compound	space group	method	magnetization M [μB/atom]
tetragonal Mn2CoPt	No. 123	r2SCAN meta-GGA	2.27
Cs3Co2Br8	R-3m	r²SCAN+U+rVV10	0.38
Fe3Co2Ir3	Pmmm	r2SCAN meta-GGA	1.98
Y2Co2Cu	Immm	r2SCAN meta-GGA	0.00
rhombohedral LaAmN2	No. 166	r2SCAN meta-GGA	1.49
Bi3B6O14	P1	r2SCAN meta-GGA	0.04
hexagonal Cr5Ge3C	No. 193	r2SCAN meta-GGA	1.00
cubic WFe4Ru	No. 216	r2SCAN meta-GGA	1.66